First-principles data

Formula  Case  Functional  Remark  Classical capture barrier from the configuration-coordinate curves (electron capture at charge +1) [eV]
β-Ga2O3  V_Ga-N_O complex, mean bond lengths 1.84 Å to the 4 O neighbours of the Ga site and 1.87 Å to the 3 Ga neighbours of the O site, net magnetization 1 μB at charge +1 and 2 μB at charge 0, metastable configuration of charge +1  r2SCAN meta-GGA  it has rearranged away from the named sites; the same atoms are lower as another defect; one charge is never the lowest (negative U); one vibration describes it poorly; from an extrapolated curve; such barriers missed their lab check, and real ones can be far lower  0.70